[r²SCAN, of the electrons alone, at long wavelengths] Ca8Si19O40F12 (P2): refractive index = 1.529, birefringence = 0.007
[r²SCAN, of the electrons alone, at long wavelengths] CaTa2N4 (Pnma): refractive index = 3.086, birefringence = 0.408
[r²SCAN, of the electrons alone, at long wavelengths] PaO2(IO3) (Pmn21): refractive index = 1.982, birefringence = 0.301
[r²SCAN, of the electrons alone, at long wavelengths] MgPbAgF5 (C2/c): refractive index = 1.757, birefringence = 0.051